According to the Boltzmann equation for a metal (r²SCAN, scaled by Ziman's formula, with PBEsol's spin-orbit correction), Ta3Tc in P4/nmm (spin-orbit: if heavy) has a Ziman resistivity ρ_e-ph at T = 77 K of 1.55 micro-ohm cm.